We ran r2SCAN on HSE06 geometries on the O(N)–Ge(Al) center in wurtzite aluminum nitride (charge -1, spin 1/2, about C1 symmetry, nucleus: Al with 4 N at 1.88 to 1.90 Å, 5.15 Å from the atom with the most spin) (remark: this charge is never the stable one; the isotropic part lacks core polarization) and found that its a_iso(²⁷Al) is 16.9 MHz and its ²⁷Al dipolar hyperfine coupling b (A_∥ = a_iso + 2b) is 1.05 MHz.

When Ca on Al's site next to Zn on Al's site in alpha-Al2O3 in R-3c (charge -1, spin 1/2, about C1 symmetry, nucleus: Al with 6 O at 1.85 to 1.98 Å, 1.85 Å from the atom with the most spin) is calculated with PBEsol on HSE06 geometries (remark: the isotropic part lacks core polarization), the a_iso(²⁷Al) is -12.2 MHz and the ²⁷Al dipolar hyperfine coupling b (A_∥ = a_iso + 2b) is 0.68 MHz.